Calculated properties

Compound, Symmetry, System, Theory, Remark, Result, experimental value
CoCu, R-3m, "(11-20) surface, 3.7 Å film", GGA-PBE, -, work function 4.44 eV, -
Cd2Be2S3Te, "P3m1, trigonal", "Cd_Be× (site 1 of 2), 32-atom host supercell, chemical potentials taken from the elemental phases", GGA-PBE, -, defect formation energy 0.12 eV, -
HfTaS2TeSe, -, sheet, RPBE, doubtful, density of states within about 0.4 eV of the Fermi level 0.388 states/eV per atom, -
tetragonal AgInS2 (110), -, slab thickness = 8.4 Å, HSE06@PBE, -, calculated band gap 2.13 eV, "bulk AgInS2 (chalcopyrite, I-42d): band gap 1.9 eV"
Si3GeN4O2, P1, -, DFT-LDA, doubtful: it includes the strain energy of another functional's geometry, energy of mixing from Si2N2O and Ge2N2O in the Cmc21 structure 1.760 meV/atom, -
D019 Mg0.25Cd0.75, "P63/mmc, hexagonal", -, DFT-LDA, doubtful: it includes the strain energy of another functional's geometry, energy of formation -0.08 eV/atom, formation enthalpy -20.8 kJ/mol for MgCd3 (298 K)
HfZr2N4, "I-42d, tetragonal", -, r²SCAN, -, bulk modulus 127 GPa, -
IrCo5, Cmmm, -, MACE-MPA-0 (machine-learned potential), -, energy of formation 0.04 eV/atom, -